When monoclinic ZrH₂Cl₆ (space group C2/c, No. 15) is calculated with r2SCAN+rVV10, the shortest H–Cl bond length is 1.30 Å and the shortest Zr–Cl bond length is 2.33 Å. We ran r2SCAN+U+rVV10 on orthorhombic C₂H₁₀CrN₂O₄ (space group P2₁2₁2₁, No. 19) and found that its shortest N–H bond length is 1.04 Å, its shortest H–C bond length is 1.09 Å and its shortest Cr–O bond length is 1.61 Å. We ran r2SCAN+U on CrTiSnO6 (space group P42nm) and found that its shortest Cr–O bond length is 1.89 Å, its shortest Ti–O bond length is 1.92 Å and its shortest Sn–O bond length is 2.03 Å. We ran r2SCAN on tetragonal magnesium vanadium rhodium boride (Mg₂VRh₅B₂) (space group P4/mbm, No. 127) and found that its shortest Rh–B bond length is 2.15 Å, its shortest V–Rh bond length is 2.57 Å and its shortest Mg–B bond length is 2.64 Å. When monoclinic barium lead osmium oxide (Ba₂PbOs₃O₁₂) (space group Cm, No. 8) is calculated with r2SCAN, the shortest Os–O bond length is 1.79 Å, the shortest Pb–O bond length is 2.47 Å and the shortest Ba–O bond length is 2.63 Å. We ran r2SCAN on tetragonal yttrium manganese ruthenium silicide (YMnRuSi₂) (space group I4̄m2, No. 119) and found that its shortest Mn–Si bond length is 2.40 Å, its shortest Ru–Si bond length is 2.40 Å and its shortest Y–Si bond length is 3.07 Å. When tetragonal potassium copper bromide (K₂CuBr₄) (space group P4/mmm, No. 123) is calculated with r2SCAN+rVV10, the shortest Cu–Br bond length is 2.42 Å and the shortest K–Br bond length is 3.36 Å. When monoclinic Ca₈MgPt₂ intermetallic (space group C2/m, No. 12) is calculated with r2SCAN, the shortest Ca–Pt bond length is 3.00 Å and the shortest Ca–Mg bond length is 3.43 Å. We ran r2SCAN+rVV10 on trigonal AcH₂I (space group P3̄m1, No. 164) and found that its shortest Ac–H bond length is 2.48 Å and its shortest H–I bond length is 3.35 Å. We ran r2SCAN+U+rVV10 on monoclinic MoSeBr₃ (space group P2/c, No. 13) and found that its nearest-neighbour Se–Se distance is 2.29 Å and its shortest Mo–Br bond length is 2.56 Å. When Sc4W2In3C3 (space group C2/c) is calculated with r2SCAN, the shortest W–C bond length is 2.08 Å, the shortest Sc–C bond length is 2.27 Å and the nearest-neighbour In–In distance is 2.98 Å. We ran r2SCAN+rVV10 on orthorhombic La₃SbP₂ (space group Immm, No. 71) and found that its shortest La–P bond length is 3.00 Å and its shortest La–Sb bond length is 3.12 Å. We ran r2SCAN+rVV10 on triclinic C₁₈H₂₆Cl₂N₂ (space group P1̄, No. 2) and found that its shortest H–N bond length is 1.06 Å, its shortest C–H bond length is 1.08 Å, its shortest C–N bond length is 1.33 Å, its nearest-neighbour C–C distance is 1.38 Å and its shortest H–Cl bond length is 1.94 Å. We ran r2SCAN+U on triclinic lanthanum zinc molybdenum oxide (La₂ZnMoO₆) (space group P1̄, No. 2) and found that its shortest Mo–O bond length is 2.00 Å, its shortest Zn–O bond length is 2.05 Å and its shortest La–O bond length is 2.38 Å. When orthorhombic francium calcium aluminum fluoride (FrCaAlF₆) (space group Imma, No. 74) is calculated with r2SCAN, the shortest Al–F bond length is 1.80 Å, the shortest Ca–F bond length is 2.21 Å and the shortest Fr–F bond length is 3.07 Å. When triclinic magnesium vanadium oxide (MgV₂O₄) (space group P1, No. 1) is calculated with r2SCAN+U, the shortest V–O bond length is 1.90 Å and the shortest Mg–O bond length is 1.96 Å. We ran r2SCAN on tetragonal PtAg₄Zn₅ intermetallic (space group P4/mmm, No. 123) and found that its shortest Pt–Zn bond length is 2.65 Å and its shortest Ag–Zn bond length is 2.76 Å. We ran r2SCAN on rhombohedral RuRhPt₂ intermetallic (space group R3m, No. 160) and found that its shortest Ru–Rh bond length is 2.60 Å and its nearest-neighbour Pt–Pt distance is 2.73 Å. When ZrPdCuSi2 (space group I-4m2) is calculated with r2SCAN, the nearest-neighbour Si–Si distance is 2.29 Å, the shortest Cu–Si bond length is 2.39 Å, the shortest Pd–Si bond length is 2.39 Å and the shortest Zr–Si bond length is 2.93 Å. We ran r2SCAN on Hf4Cu2O (space group Fd-3m) and found that its shortest Hf–O bond length is 2.26 Å and its shortest Hf–Cu bond length is 2.64 Å. When monoclinic Ba₅Si₂N₆ (space group C2/m, No. 12) is calculated with r2SCAN, the shortest Si–N bond length is 1.75 Å and the shortest Ba–N bond length is 2.63 Å. When monoclinic rubidium thallium tungsten fluoride (RbTl₂WF₆) (space group C2/m, No. 12) is calculated with r2SCAN+U, the shortest W–F bond length is 2.07 Å, the shortest Tl–F bond length is 2.68 Å and the shortest Rb–F bond length is 2.74 Å. When trigonal Zr₄CNS₂ (space group P3̄m1, No. 164) is calculated with r2SCAN, the shortest Zr–N bond length is 2.29 Å, the shortest Zr–C bond length is 2.32 Å and the shortest Zr–S bond length is 2.67 Å. When monoclinic strontium bismuth indium oxide (Sr₂BiInO₆) (space group P2₁/c, No. 14) is calculated with r2SCAN, the shortest Bi–O bond length is 2.10 Å, the shortest In–O bond length is 2.16 Å and the shortest Sr–O bond length is 2.50 Å.